Calculated properties

gamma-TiH in P42/mmc (-1.2% biaxial strain in the (001) plane) was studied in MACE-MPA-0 (machine-learned potential) (remark: without LO-TO splitting), where its highest optical phonon frequency at Γ equals 1447 cm^-1.